Computed values

Q: What does HSE06 hybrid DFT give for Ba<sub>4</sub>O<sub>19</sub>Ta<sub>6</sub> in I23, No. 197?
A: The computed least direct gap is 3.40 eV.

Q: What does DD-r²SCANH with spin-orbit coupling give for InGeS in P-3m1?
A: The excess of the least direct gap over the band gap by DD-r2SCANH is 0.00 eV.

Task: estimate the r2SCAN meta-GGA result for a (10-1)-oriented surface of S<sub>2</sub>Sc<sub>2</sub>Se<sub>2</sub>Te<sub>3</sub>Y<sub>2</sub> in P2/m, No. 10.
Answer: surface energy 0.32 J/m2

Task: estimate the r²SCAN+rVV10 result for InGe2SbTe6 in R3 (temperature: 300).
Answer: lattice thermal conductivity in its best direction at 300 K by the Boltzmann equation in r2SCAN 2.02 W/(m K), mean lattice thermal conductivity with one isotope of each element at 300 K by the Boltzmann equation in r2SCAN 1.60 W/(m K), share of the heat-carrying phonons' scattering that is by four-phonon collisions at 300 K by the Boltzmann equation in r2SCAN 6.0 %, free path beyond which half of the heat is carried at 300 K by the Boltzmann equation in r2SCAN 42.5 nm, lattice thermal conductivity along a at 300 K by the Boltzmann equation in r2SCAN 2.02 W/(m K) and lattice thermal conductivity along b at 300 K by the Boltzmann equation in r2SCAN 2.02 W/(m K)

Q: What does r2SCAN meta-GGA give for Ba<sub>4</sub>Hf<sub>7</sub>O<sub>24</sub>PtRa<sub>4</sub> in P-3m1, No. 164?
A: The magnetic moment is 0.00 μB/atom.

Q: What does r²SCAN+rVV10 give for ordered SiTe<sub>0.5</sub>S<sub>1.5</sub> in P2<sub>1</sub>, No. 4?
A: The density is 2.96 g/cm³, the energy above competing phases is 24 meV/atom and the cohesive energy is 4.12 eV/atom.

Task: estimate the r2SCAN meta-GGA result for AsCu<sub>6</sub>Se in P4mm, No. 99 (spin-orbit: if heavy).
Answer: resistivity at 300 K of a square wire 8 nm wide in r2SCAN, with any correction for spin-orbit coupling 30.9 μΩ cm

Q: What does r2SCAN meta-GGA give for Bi<sub>2</sub>La<sub>2</sub>O<sub>2</sub>Sr in I4/mmm, No. 139?
A: The bulk modulus is 51 GPa.

Task: estimate the r²SCAN+U result for Ag<sub>3</sub>Bi<sub>2</sub>NaNi<sub>4</sub>O<sub>24</sub>V<sub>6</sub> in C2/c, No. 15.
Answer: volume 12.1 Å³/atom

Task: estimate the r2SCAN meta-GGA result for LiZn2GeO4 in I-42m (spin-orbit: if heavy).
Answer: logarithmic mean energy of the phonons that couple in r2SCAN, with any correction for spin-orbit coupling 29.9 meV, London penetration depth without defects in r2SCAN, with any correction for spin-orbit coupling 74 nm, coherence length without defects in r2SCAN, with any correction for spin-orbit coupling 65 nm, spread of the superconducting gap over the Fermi surface in r2SCAN, with any correction for spin-orbit coupling 14 % and product of λ and the phonons' mean square energy in r2SCAN, with any correction for spin-orbit coupling 858 meV²

Q: What does r²SCAN+rVV10 give for a (0001)-oriented surface of As<sub>2</sub>CsKZn<sub>2</sub> in P-3m1, No. 164 (remark: may be polar)?
A: The surface energy is 0.90 J/m2.

Q: What does r²SCAN with the gap of HSE06, with independent particles give for Ba<sub>5</sub>Bi<sub>3</sub>La<sub>19</sub>S<sub>29</sub> in P1, No. 1 (gap: HSE06, wavelength: 248, period: 100, width: 30, height: 150)?
A: The film's refractive index n at 248 nm is 2.72 and the film's extinction coefficient k at 248 nm is 1.66.